Computed values

compound & space group & system & method & remark & site spin magnetisation (Voronoi-cell integration) [electrons] \\
\hline
diamond-cubic Ge & Fd-3m & Fe on Ge's site, at the measured lattice, charge -2, spin 2, about D2d symmetry, nucleus: Ge with 4 Ge at 2.43 to 2.45 Å, 6.17 Å from the atom with the most spin, mean of 4 alike & PBEsol on HSE06 geometries & another electronic state than HSE06's & 0.019 \\